compound  system  method  remark  electron affinity (EA) [eV]
As1 Ni1 S3  free-standing 2D crystal  DFT (PBE)  -  5.0
S3 Se1 Sn2  free-standing 2D crystal, biaxial strain ε∥ = +2%  DFT (PBEsol)  doubtful  5.3
Bi1 Ge1 Sb1 Se4  free-standing 2D crystal  r2SCAN meta-GGA  doubtful  5.7
zirconium tin selenide (ZrSnSe4)  free-standing 2D crystal, biaxial strain ε∥ = +1.5%  r2SCAN meta-GGA  -  6.2
Ge1 S1 Se1  free-standing 2D crystal  DFT (PBE)  doubtful  5.5
Mo2 Se1 Te3  free-standing 2D crystal, uniaxial strain εyy = +0.5%, y in-plane and ⊥ shortest lattice vector  optB88-vdW  doubtful  3.8
molybdenum selenide (MoSe2)  free-standing 2D crystal  DFT (PBEsol)  -  3.8
C2 Sb1 V1  free-standing 2D crystal, biaxial strain ε∥ = -1.2%  HSE06 hybrid DFT  doubtful  5.5
magnesium scandium selenide (MgSc2Se4)  free-standing 2D crystal  DFT (PBEsol)  -  4.2
YSnSbS4  sheet  AM05  doubtful  4.7
S3 Se1 Ti2  free-standing 2D crystal, uniaxial ε = +2% along the shortest lattice translation  revPBE  -  5.7
molybdenum telluride (MoTe2)  free-standing 2D crystal  r2SCAN meta-GGA  -  4.0
indium sulfide (InS)  free-standing 2D crystal  PBE+D3  -  4.4
MoS2  sheet  DFT (PBEsol)  -  4.1
BiSbSe3  sheet  DFT (PBE)  -  5.0
manganese bromide (MnBr2)  free-standing 2D crystal, at the lattice parameters of MnCl2  DFT (PBE)  -  4.5
gallium sulfide (GaS)  free-standing 2D crystal  HSE06@PBE  -  3.5
W2MoS4Se2  sheet, +2% biaxial strain in its plane  DFT (PBEsol)  doubtful  4.4
Ga2 In2 Se3 Te1  free-standing 2D crystal, biaxial strain ε∥ = +3%  r2SCAN meta-GGA  doubtful  4.3
tin bismuth telluride (SnBi2Te4)  free-standing 2D crystal  DFT (PBEsol)  -  4.5
tungsten molybdenum oxide (WMoO6)  free-standing 2D crystal  DFT (PBE)  doubtful  7.1
Al2SeS  sheet, +3% biaxial strain in its plane  DFT (PBEsol)  -  4.1
In2 S1 Se1  free-standing 2D crystal, biaxial strain ε∥ = -1.2%  HSE06@PBE  doubtful  4.1
tin oxide (SnO2)  free-standing 2D crystal  optB88-vdW  -  6.5
WSSe  sheet  AM05  doubtful  3.3
Hf2 S1 Se3  free-standing 2D crystal, εxx = +1.6%, other strain components zero, x ∥ shortest lattice vector  revTPSS  -  5.1
Mo1 S2 Te2 W1  free-standing 2D crystal  r2SCAN+rVV10  doubtful  3.2
Se1 Te1 V1  free-standing 2D crystal, uniaxial ε = +2% along the shortest lattice translation  DFT (PBE)  -  5.0
Br1 Cd2 I1 P2 Sn2  free-standing 2D crystal  HSE06+D3(BJ)  doubtful  4.1
B2PN  sheet, +3% biaxial strain in its plane  r2SCAN meta-GGA  -  3.1
ScSbSe3  sheet  DFT (PBE)  doubtful  5.1
Sc2SSe2  sheet  HSEsol  -  4.8